First-principles data

Within ωB97M-V/SMD//B3LYP-D4, the first transition state in the aqueous cleavage of the Si-C bond of Si(CH2SiH3)(OH)2-CH2SiH3 (a cluster model of SiC or SiCO) by OH⁻ (3 further explicit waters, etchant at 1 mol/L, associative path; at this point: Si-O forms) is found to have a Si-C Wiberg bond order (bond to the leaving group) of 0.75, an intrinsic atomic orbital charge on the central Si of 1.67 e, an intrinsic atomic orbital charge on the leaving C of -1.10 e and a Si-O Wiberg bond order (forming bond) of 0.27.
Intact adsorbed SiH2Cl2 on bare (10-10) face of AlN (adsorbed at an areal density of 1.08/nm²) was studied in r²SCAN on r²SCAN+rVV10 geometries (remark: at best metastable, as a reacted form is lower), where its shift of the vacuum level by the adsorbate (relative to the adsorbate-free surface) equals -1.01 eV.
A Ga atom (neighbours O at 1.83, 1.84 and 1.84 Å; H at 1.68 Å; nearest metal Zn at 3.01 Å; 1.68 Å from the defect) at an O vacancy holding one H (charge -1; as H on metal; the missing O was bonded to 2 Ga and 1 Zn; nearest metals Zn at 1.6 Å, Ga at 1.8 Å, Zn at 3.0 Å, Ga at 3.2 Å and Zn at 3.3 Å) in amorphous gallium zinc oxide with an atomic Ga:Zn ratio of 1:2 was studied in HSE06 on r²SCAN geometries (remark: such values missed their lab check; a learned potential made the glass; metals trap two of the electrons, and in HSE06 such forms are almost never as stable as charge +1), where its quadrupole coupling C_Q of ⁷¹Ga equals 15.2 MHz and its field-gradient asymmetry η equals 0.40.
hydrogen interstitial (H_i) in amorphous InGaZnO4 (averaged across sites) was studied in HISS (remark: a learned potential made the glass; not checked against measurements; leaves out levels buried in the valence band, so may be too shallow; some of its traps are shallow in r2SCAN, and may ionise in a larger cell), where its filled Kohn-Sham defect level relative to the conduction band minimum (charge -1, as a hydroxyl beside two trapped electrons) equals -1.36 eV.
The reaction O-H* + WCl5 → O-WCl4* + HCl at a full inhibitor layer of acetic acid (bound by AcOH + OH* → C2H3O2* + H2O; 3.4 per nm²), less one molecule per cell, on amorphous SiO2 film surface with an areal OH density of 4.1/nm² (1.45 nm² supercell) was studied in r²SCAN+rVV10 (remark: an unconfirmed saddle; one patch of a glass that a learned potential made; the slab has a lower form), where its reacting H-Cl distance at the transition state equals 1.44 Å, its reacting W-O distance at the transition state equals 2.03 Å, its reacting O-H distance at the transition state equals 1.40 Å and its reacting W-Cl distance at the transition state equals 2.67 Å.
vacancy-compensated Ga-doped Pca2₁ ZrO2, Ga on 6.25% of cation sites and vacancies on 1.56% of O sites ((001)-oriented film at +3% biaxial strain, single Zr30Ga2O63 special quasirandom structure) was studied in HSE06 on r²SCAN+rVV10 geometries (remark: not checked against measurements; the polar phase is strongly distorted), where its calculated band gap (counting any defect levels) equals 5.00 eV.
Within B2GP-PLYP-D3(BJ)//ωB97X-D3(BJ), the gas-phase dissociative ionization e⁻ + tBu-dad → (CH3)3CNCHCHN⁺ (as loosely held pieces) + tBu + 2 e⁻ (parent molecule: 1,4-di-tert-butyl-1,4-diazabutadiene) (remark: this method's mean absolute error is over its lab check's limit) is found to have a thermochemical threshold energy at 0 K of 8.87 eV.
The reaction HfCp(NMe2)3 → Hf(C5H5)(NMe2)2* + NMe2* (dissociative adsorption) on bare TiN(100) facet (1.16 nm² surface cell) was studied in r²SCAN+rVV10 (remark: crowded by its periodic images; its electronic state is in doubt), where its zero-point correction to the activation barrier (from the adsorbed state) equals -0.06 eV and its zero-point correction to the transition-state energy (relative to the separated reactants) equals -0.01 eV.